First-principles data

When CoCuSi<sub>4</sub> (R-3m, No. 166) (at p = 4 GPa) is calculated with PBE, the average DOS within approximately ±0.2 eV of the Fermi level is 0.265 states/eV per atom.
When rock-salt scandium monoselenide is calculated with WC, the average DOS within approximately ±0.2 eV of the Fermi level is 0.639 states/eV per atom, the mean Fermi velocity ⟨v<sub>F</sub>⟩ is 6.282 10⁵ m/s, the Drude plasma energy ħω_p averaged over directions is 5.854 eV and the product of resistivity and electron mean free path, averaged over directions is 9.599 10⁻¹⁶ Ω m².
We ran PBE+D3(BJ) on LiMo<sub>3</sub>S<sub>6</sub> (P-3m1, No. 164) (at p = 4.5 GPa) and found that its average DOS within approximately ±0.2 eV of the Fermi level is 0.523 states/eV per atom.
When TaNbC2 (P-6m2) (+1.6% biaxial strain in the (0001) plane) is calculated with r2SCAN, the average DOS within approximately ±0.2 eV of the Fermi level is 0.420 states/eV per atom, the mean Fermi velocity ⟨v<sub>F</sub>⟩ is 6.489 10⁵ m/s, the strain-induced change in total energy is 11.48 meV/atom and the average in-plane normal stress (+ tensile, − compressive) is 8.406 GPa.
When AlMoRu<sub>2</sub> (Fm-3m, No. 225) is calculated with PBE, the average DOS within approximately ±0.2 eV of the Fermi level is 0.887 states/eV per atom and the mean Fermi velocity ⟨v<sub>F</sub>⟩ is 2.529 10⁵ m/s.
When Fe<sub>3</sub>Mn (R-3m, No. 166) (biaxially strained by +1% in the (11-20) plane) is calculated with AM05, the average DOS within approximately ±0.2 eV of the Fermi level is 1.229 states/eV per atom, the mean Fermi velocity ⟨v<sub>F</sub>⟩ is 2.533 10⁵ m/s, the spin polarization ratio near the Fermi energy is 53.84 % and the largest on-site spin moment is 2.082 μ_B.
We ran revPBE on corundum-type titanium(III) oxide (R-3c, No. 167) (remark: doubtful) and found that its average DOS within approximately ±0.2 eV of the Fermi level is 0.412 states/eV per atom.
When rock-salt tantalum carbide (Fm-3m, No. 225) is calculated with PBE, the average DOS within approximately ±0.2 eV of the Fermi level is 0.315 states/eV per atom and the mean Fermi velocity ⟨v<sub>F</sub>⟩ is 9.613 10⁵ m/s.